According to r²SCAN with HSE06 band edges, Mo at the vanadium position in Cu3VTe3S [R3m, No. 160] (in the growth that favours it most) (remark: further charges may be stable) has a formation energy E_f of the defect with charge +1 for a Fermi level at the top of the valence band of 0.18 eV and a formation energy E_f of the defect with charge 0 for a Fermi level at the top of the valence band of 0.74 eV.
According to DFT-r2SCAN, a neutral Be vacancy defect in chalcopyrite BeGeP2 (Be-rich) has a defect formation energy without geometry optimisation of 3.81 eV and a ΔM_net of 0.0 μB.
At the DFT-r2SCAN level, diffusion of interstitial Sb in zinc blende CdTe (1+ charge state) (remark: The search reached its limit of time before it had tried every likely hop, so a lower path is likelier than usual; this method missed its lab check) shows a three-dimensional diffusion barrier of 0.55 eV.
Measurements on GaS (P63/mmc) find an ionisation energy of 6.5 eV. According to r²SCAN+rVV10, 2H-GaS(0001) (S-terminated, with Ga beneath, from the bulk band edges) has a VBM depth below vacuum of 5.78 eV.